Computed values

| Crystal | System | Functional | Remark | Result |
|---|---|---|---|---|
| low-density a-InGaZnO$_4$ (ρ = 5.24 g/cm³) | O atom (bonded to 1 In, 1 Ga and 1 Zn at 1.83 to 2.06 Å), defect-free, quenched sample 6 | DFT-r2SCAN | such values missed their lab check; a learned potential made the glass | quadrupole coupling C_Q of ¹⁷O 5.10 MHz; field-gradient asymmetry η 0.52 |
| aqueous-phase reaction of OH⁻ with GeH$_2$F-GeH$_3$ (Ge cluster model) that breaks the Ge-Ge bond | 3 further explicit waters, etchant at 1 mol/L, associative path | ωB97M-V/C-PCM//B3LYP-D4 | this method missed its lab check; no saddle was found, so a constrained structure stands in for it | Gibbs energy of the second transition state relative to the separated reactants (Ge-Ge breaks, 25 °C) 57.2 kJ/mol |